Calculations on an O atom (bonded to 2 In and 2 Zn; 3.93 Å from the defect) at an O vacancy (charge +2; the missing O was bonded to 2 Ga and 1 Zn; nearest metals Zn at 1.6 Å, Ga at 2.3 Å, Ga at 2.3 Å, Ga at 2.6 Å and Ga at 3.2 Å) in amorphous InGaZnO4 with r²SCAN (remark: not checked against measurements; a learned potential made the glass; without the cell's charged background, about 0.2 eV higher per unit of positive charge; with the core hole its sign may differ) yield an initial-state O 1s core-level shift (CLS) from the mean O binding energy in the defect-free film of 0.13 eV and a defect-induced initial-state shift in the O 1s binding energy of the same atom of -0.08 eV.